Computed values

Calculations on the intermediate in the aqueous cleavage of the Si-N bond of Si(NHSiH3)3-NH2 (a cluster model of silicon nitride) by F⁻ with NH4⁺ (3 further explicit waters, etchant at 1 mol/L, its parts already together, associative path; at this point: adduct) with ωB97M-V/SMD//B3LYP-D4 yield a Wiberg index of the scissile Si–N bond to the leaving group of 0.45, an IAO-derived charge of the silicon center of 1.74 e, a q<sub>IAO</sub>(leaving N) of -0.77 e and a Si-F Wiberg bond order (new bond) of 0.42.
With LAK ΔSCF on r²SCAN geometries, we obtain for an O atom (neighbours Ga at 1.82 Å (which has 4 O), Ga at 1.88 Å (4 O), In at 2.28 Å (6 O); 2.59 Å from the defect) at an O vacancy (charge 0; the missing O was bonded to 2 In and 1 Ga; nearest metals In at 1.7 Å, In at 2.1 Å, Ga at 2.4 Å, Ga at 3.1 Å and Ga at 3.4 Å) in a-InGaZnO<sub>4</sub> obtained at a quenching rate of 270 K ps⁻¹ (remark: not checked against measurements; a learned potential made the glass; the structure isn't a minimum in HSE06) an O 1s core-level binding energy shift relative to the O average in the defect-free film of 0.71 eV.
With RPBE-D3//r²SCAN+rVV10, we obtain for SiMe3(OH) adsorbed on amorphous HfO2 with 6.7 OH per nm² (coverage 0.84 per nm², intact) (remark: not checked against measurements; one small patch, and a learned potential made the glass) an adsorption energy (negative if bound) of -1.13 eV.
Calculations on the reaction MoO(acac)2* → Mo(acac)2* + O* on Mo(321) (acac: acetylacetonate) with rev-vdW-DF2 yield a TS Mo···O distance (bond cleavage) of 2.68 Å, a modulus of the imaginary harmonic frequency of the transition structure on a rigid slab of 186 1/cm, a Bader charge on the adsorbate in the transition state (net) of -3.40 e and a zero-point energy correction to the forward activation energy of -0.03 eV.
With r²SCAN on r²SCAN+rVV10 geometries, we obtain for one CO molecule in amorphous Si<sub>46</sub>N<sub>32</sub>C<sub>26</sub>H<sub>28</sub> (SiCN:H, [H] = 21 at.%) (remark: not checked against measurements; the glass is a bond-switching model; for the intact gas, which may also react with the glass; may be too low, as a cell with no path isn't counted; in some cells the gas reacts beyond the saddle, or counted from a lower form of the glass) a median percolation barrier for diffusion through 3 glass cells, each measured from its deepest site of 1.73 eV.
Calculations on wurtzite AlN containing 8.33 at.% dysprosium relative to total cations (stress-free, one quasi-random Al44Dy4N48 cell) with PBEsol yield a longitudinal wave velocity along the c axis at constant electric displacement of 9.22 km s⁻¹.
With transition-state theory with Eckart tunneling on CCSD(T)//ωB97X-D3(BJ), we obtain for the gas-phase protolysis MoO2Cl2 + HN(CH3)2 → MoO2(N(CH3)2)Cl + HCl (remark: the same calculation in ωB97M-V missed its lab check on rates; its basis overbinds saddles with such heavy atoms, so the barrier is probably too low) a base-10 logarithm of the limiting high-pressure rate constant k<sub>∞</sub> in cm³ molecule⁻¹ s⁻¹ at 100 °C of -19.8, a base-10 logarithm of the limiting high-pressure rate constant k<sub>∞</sub> in cm³ molecule⁻¹ s⁻¹ at 200 °C of -18.7, a base-10 logarithm of the limiting high-pressure rate constant k<sub>∞</sub> in cm³ molecule⁻¹ s⁻¹ at 300 °C of -17.9 and a base-10 logarithm of the limiting high-pressure rate constant k<sub>∞</sub> in cm³ molecule⁻¹ s⁻¹ at 400 °C of -17.4.
With transition-state theory on optB88-vdW//r²SCAN+rVV10, we obtain for HfCl4 adsorbed on a full inhibitor layer of pyridine (bound by pyridine + H* → C5H6N*; 1.4 per nm²) on a-TiO<sub>2</sub> slab with 4.1 surface OH per nm² (1.46 nm² cell) (remark: not checked against measurements; one patch of a glass that a learned potential made; the reference layer relaxed to a lower form; with estimated vibrations) an activation energy for molecular desorption from the Arrhenius equation at 250 °C of 1.62 eV, a log10[k<sub>des</sub>,mol (s⁻¹)] at 150 °C of -1.5, a log10[k<sub>des</sub>,mol (s⁻¹)] at 250 °C of 2.2 and a log10[k<sub>des</sub>,mol (s⁻¹)] at 350 °C of 4.7.
Calculations on an In atom (bonded to 5 O; to 6 O without the defect; 2.24 Å from the defect) at an O vacancy holding one H (charge -1; as H on metal; the missing O was bonded to 3 In; nearest metals Ga at 1.6 Å, In at 2.1 Å, In at 2.1 Å, In at 2.2 Å and In at 3.9 Å) in amorphous oxide with a metal composition of In:Ga:Zn = 10:1:1 with r2SCAN (remark: such values missed their lab check, which had only other elements; a learned potential made the glass; it may ionize in a larger cell; metals trap two of the electrons, and in HSE06 such forms are almost never as stable as charge +1) yield a ¹¹⁵In quadrupolar coupling constant C_Q of -255 MHz and an EFG asymmetry parameter η of 0.85.
Calculations on an In atom (bonded to 5 O; 2.76 Å from the defect) at interstitial H (charge -1; as a hydroxyl; nearest metals Ga at 2.4 Å, In at 2.7 Å, In at 2.7 Å, In at 2.8 Å and In at 2.8 Å) in amorphous In-Ga-Zn oxide (In:Ga:Zn = 2:1:1) with HSE06 on r²SCAN geometries (remark: such values missed their lab check, which had only other elements; a learned potential made the glass; metals trap two of the electrons, and in HSE06 such forms are almost never as stable as charge +1; the sign means little, as η is near 1) yield a ¹¹⁵In quadrupolar coupling constant C_Q of 103 MHz.
With r2SCAN, we obtain for a vacancy of Si in diamond cubic Si (space group Fd-3m) (in its lowest form at each charge) (remark: the spin is unsure) a lowest diagonal component of the elastic dipole tensor in its principal axes, for charge state -1 and a Fermi level at the valence band edge (positive if it swells the crystal) of -24.1 eV, an intermediate principal double-force moment of the defect (elastic dipole, positive = expansive), charge -1, Fermi level at the top of the valence band of -9.9 eV and a P<sub>1</sub> in the -1 charge state for E<sub>F</sub> = E<sub>v</sub> (elastic dipole principal values ordered P<sub>1</sub> ≥ P<sub>2</sub> ≥ P<sub>3</sub>, positive for dilatation of the crystal) of -3.2 eV.
Calculations on wurtzite GaN with B on 8.33% of the cation sites ((0001) film at +1% biaxial strain, one quasi-random Ga44B4N48 cell, single domain) with PBEsol (remark: not checked against measurements) yield a C11 of 345 GPa, a C12 of 116 GPa, a C13 of 93 GPa, a C33 of 379 GPa and a C44 of 99 GPa.
Calculations on the gas-phase reaction SiH2(NEt2)2 → SiH3(NEt2) + EtN=CHMe with PBE0-D3(BJ) (remark: not checked against measurements) yield an enthalpy of activation, ΔH‡, at T = 298 K for one step of 287.8 kJ mol⁻¹ and a ΔS‡ (298 K, 1 bar), one step of -10 J/(mol K).
With r2SCAN, we obtain for an O atom (bonded to 3 In and 1 Zn; 2.82 Å from the defect) at interstitial H (charge -1; as a hydroxyl; nearest metals Zn at 2.2 Å, Zn at 2.4 Å, Zn at 2.4 Å, In at 2.6 Å and Zn at 2.7 Å) in amorphous In-Zn oxide (In:Zn = 1:3) (remark: such values missed their lab check; a learned potential made the glass; it may ionize in a larger cell; metals trap two of the electrons, and in HSE06 such forms are almost never as stable as charge +1; includes a lasting rearrangement of the glass; the sign means little, as η is near 1) a C_Q(¹⁷O) of 2.07 MHz and an EFG asymmetry parameter η of 0.98.
With ωB97M-V//ωB97X-D3(BJ), we obtain for gaseous Pd(hfac) (name: (hexafluoroacetylacetonato)palladium) (remark: spin-contaminated) a Pd(4d) character of the hole left by vertical ionisation of 60 %, an O(2p) character of the hole left by vertical ionisation of 31 % and an rms radius of the orbital vacated by ionization without geometry relaxation of 1.6 Å.
Calculations on iodoethane adsorbed on bare Ru(0001) surface (1.01 nm² cell) with transition-state theory on r²SCAN+rVV10 yield an activation energy for molecular desorption from the Arrhenius equation at 250 °C of 1.54 eV, a log10 of the desorption prefactor of the molecularly adsorbed species in s⁻¹ at 250 °C of 16.3, a log10[k<sub>des</sub>,mol (s⁻¹)] at 150 °C of -2.1, a log10[k<sub>des</sub>,mol (s⁻¹)] at 250 °C of 1.5, a log10[k<sub>des</sub>,mol (s⁻¹)] at 350 °C of 3.8 and a log10[k<sub>des</sub>,mol (s⁻¹)] at 450 °C of 5.5.